DFT results

1. rutile germanium dioxide (P4<sub>2</sub>/mnm), boron incorporated on the germanium sublattice: DD-RSH-CAM (remark: this charge state isn't settled) distance between B and its nearest neighbor O in the +3 charge state 1.41 angstrom, Δr(B) from the lattice site, q = +3 0.85 angstrom, distance between B and its nearest neighbor O in the +2 charge state 1.44 angstrom, Δr(B) from the lattice site, q = +2 0.79 angstrom, distance between B and its nearest neighbor O in the 0 charge state 1.40 angstrom, Δr(B) from the lattice site, q = 0 1.01 angstrom